Calculated properties

With one-shot HSE06 on r²SCAN+rVV10 orbitals and geometries, we obtain for a substrate-free ZrO2 film with a thickness of 5 cation layers, cut parallel to the (111) plane of the polar Pca21 crystal (c as the polar axis, unpassivated) (remark: not checked against measurements; the k-mesh can miss a band edge) a depth of the bulk conduction band minimum below the vacuum level of the positive polar face of 1.87 eV and an electron affinity (EA) based on the bulk conduction band edge, on the face with negative polarisation charge of 3.30 eV. With HSE06 on r²SCAN+rVV10 geometries, we obtain for a free-standing (110) film of 8 cation layers cut from monoclinic (P21/c) Hf0.5Zr0.5O2 (Hf and Zr in alternate planes, at +1.5% biaxial strain, bare) (remark: not checked against measurements; the k-mesh can miss a band edge) an electron affinity (EA) from the bulk conduction band minimum, higher-vacuum-level face of 1.38 eV and an EA (bulk band edge, lower-vacuum-level surface) of 1.37 eV. Calculations on the 5-cation-layer free-standing (111) slab of cubic P-43m HfO2 (at -4.5% biaxial strain, bare, held to its symmetry) with r²SCAN+rVV10 (remark: not checked against measurements; keeps its phase only while its symmetry is held; the k-mesh can miss a band edge) yield a depth of the bulk conduction band minimum below the vacuum level of the positive polar face of 3.02 eV and an electron affinity (EA) based on the bulk conduction band edge, on the face with negative polarisation charge of 2.65 eV.